When the reaction O-H* + Mo(NtBu)2(NMe2)2 → O-Mo(NtBu)2(NMe2)* + HNMe2 (Mo(NtBu)2(NMe2)2 = bis(tert-butylimido)bis(dimethylamido)molybdenum) at a full inhibitor layer of ethanol (bound by EtOH + OH* → C2H5O* + H2O; 5.4 per nm²), less one molecule per cell, on amorphous Al2O3 with 7.2 OH per nm² (1.11 nm² cell, gas at 10 Pa) is calculated with transition-state theory on r²SCAN+rVV10 (remark: not checked against measurements; crowded by its periodic images; from a constrained structure, not a true saddle; one patch of a glass that a learned potential made; the slab has a lower form; the top may be a constrained point on the way into the layer; with estimated vibrations), the log10 of the net rate per site in s⁻¹ at 150 °C, ignoring competing reactions is -23.9, the log10 of the net rate per site in s⁻¹ at 250 °C, ignoring competing reactions is -20.8 and the log10 of the net rate per site in s⁻¹ at 350 °C, ignoring competing reactions is -18.7.
We ran r²SCAN on an O atom (bonded to 1 In, 1 Ga and 1 Zn; 3.62 Å from the defect) at interstitial H (charge +1; as a hydroxyl; nearest metals Zn at 2.5 Å, In at 2.5 Å, Ga at 2.5 Å, Zn at 2.6 Å and In at 2.7 Å) in amorphous In-Ga-Zn oxide (In:Ga:Zn = 1:3:2) (remark: such values missed their lab check; a learned potential made the glass) and found that its ¹⁷O quadrupolar coupling constant C_Q is -2.19 MHz and its EFG asymmetry parameter η is 0.81.
When P42/nmc-phase HfO2 with 6.25% Sc cation substitution, charge-compensated by vacancies on 1.56% of O sites, plus uncompensated vacancies on another 1.56% of O sites (stress-free, one quasi-random Hf30Sc2O62 cell) is calculated with r²SCAN+rVV10 (remark: not checked against measurements; the tetragonal cell is distorted, and is tetragonal only on average), the polycrystalline bulk modulus in the Hill approximation is 190 GPa and the modulus of rigidity (Hill average) is 63 GPa.
We ran LAK on r²SCAN geometries on GaN in the P63mc structure containing 6.1×10²⁰ cadmium impurities per cubic centimeter on 1.39% of the gallium lattice positions (periodic array of neutral dopants, at the undoped r2SCAN lattice, no spin-orbit coupling) (remark: not checked against measurements; its carriers are neither clearly free nor bound; the valence band edge is ill-defined) and found that its calculated mean energy of the minority-spin in-gap impurity band above the valence band maximum is 0.07 eV, its calculated onset of the impurity band in the gap (minority spin, VBM set to zero) is 0.01 eV, its calculated in-gap impurity band (IB) upper edge for minority spin (VBM = 0) is 0.15 eV, its occupancy of the minority-spin in-gap impurity band is 41 %, its weight of the minority-spin in-gap impurity states on the Cd site is 8 % and its contribution of the atoms neighboring Cd to the minority-spin in-gap impurity band is 32 %.